Simulation summary

When the recoil ejection of H from the surface of β-Si3N4(0001) with 6.0 F and 6.0 NH per nm² (kick along the outward normal to the H atom, which has 1 H-N bond to the surface and lies 0.45 Å below the highest atom, 1.50 nm² cell at 0 K, one trajectory after a recoil of 5.455 eV) is calculated with r²SCAN molecular dynamics, the force pulling the H back (at 1.8 fs) is 5.39 eV/Å, the force pulling the H back (at 4.46 fs) is 2.83 eV/Å, the force pulling the H back (at 10.15 fs) is 0.33 eV/Å, the force pulling the H back (at 16.85 fs) is -0.01 eV/Å, the force pulling the H back (at 24.91 fs) is 0.01 eV/Å and the force pulling the H back (at 33.11 fs) is 0.01 eV/Å.